Calculated properties

Compound, Symmetry, System, Functional, Remark, Result, measured
layered LiTiO2, -, lattice fixed to that of LiMoO2, PBEsol, -, N(E) within ~0.2 eV of EF 0.304 states/eV per atom; average band velocity magnitude at EF 4.808 10⁵ m/s, -
TaNbS4, "P-6m2, hexagonal", ε_biax = +2.4% in the (0001) plane, TPSS, -, N(E) within ~0.2 eV of EF 0.914 states/eV per atom, -
MoPt5, "Cm, monoclinic", -, rSCAN, -, N(E) within ~0.2 eV of EF 0.909 states/eV per atom, -
AuPtCd2Pb2, F222, -, AM05, doubtful, N(E) within ~0.2 eV of EF 0.467 states/eV per atom, -
copper(I) gallium oxide (CuGaO2), "R3m, rhombohedral", ε_biax = -1.2% in the (10-10) plane, PBE+D3(BJ), -, N(E) within ~0.2 eV of EF 0.277 states/eV per atom; average band velocity magnitude at EF 1.764 10⁵ m/s, -
HfNbWC3, "P3m1, trigonal", -, WC, -, N(E) within ~0.2 eV of EF 0.352 states/eV per atom, -
AlSn, "C2/m, monoclinic", -, PBE+D3(BJ), -, N(E) within ~0.2 eV of EF 0.511 states/eV per atom, -
Cu3AsSe2S2, "Cmm2, orthorhombic", lattice fixed to that of Cu3TaSe2S2, MS2, doubtful, N(E) within ~0.2 eV of EF 0.228 states/eV per atom, -
Ge2Al2S5, P-3m1, -, LDA, -, N(E) within ~0.2 eV of EF 0.030 states/eV per atom, -
C15 CaAl2, -, -, revTPSS, -, N(E) within ~0.2 eV of EF 0.464 states/eV per atom, -
SnSi5C2, "Cm, monoclinic", ε_biax = +1.5% in the (001) plane, GFN1-xTB (tight binding), -, N(E) within ~0.2 eV of EF 0.160 states/eV per atom; half-trace of the in-plane stress tensor (compression negative) 2.301 GPa, -
face-centered cubic elemental cadmium, -, under an applied pressure of 8 GPa, PBEsol+D3(BJ), -, N(E) within ~0.2 eV of EF 0.342 states/eV per atom; polycrystalline shear modulus in the Voigt-Reuss-Hill approximation 11.30 GPa; E_VRH 32.85 GPa; second-order elastic constant C11 159.1 GPa; second-order elastic constant C12 97.82 GPa; second-order elastic constant C44 4.91 GPa, "Cd (P63/mmc) at ambient pressure: shear modulus = 24.1 GPa; Cd (hcp, P63/mmc) at ambient pressure: Young's modulus = 50 GPa"